Formula, System, Functional, Remark, Co-adsorption energy of both molecules before reaction (negative if bound) [eV]
α-cristobalite SiO2(101) with 4.9 single silanols per nm², "etch step (*O)3Si(OH) + HF(g) + NH3(g) → (*O)3SiF + H2O(g) + NH3(g) (HF replacing OH, with NH3 as the proton's relay), 1.63 nm² cell", ωB97M-V//r2SCAN+rVV10 with a CCSD(T) cluster correction, not checked against measurements; a proton is already shared or passed in the adsorbed state; other bonds change too, -1.47
(0001) surface of β-Si3N4 terminated by NH2 (6.0 nm⁻²) and NH (6.0 nm⁻²), "etch step (*N)2(*NH)SiCl + HF(g) + H2O(g) → (*N)2(*NH)SiF + HCl(g) + H2O(g) (HF replacing Cl, with H2O as the proton's relay), 1.50 nm² slab model", RPBE//r2SCAN+rVV10, not checked against measurements, -0.62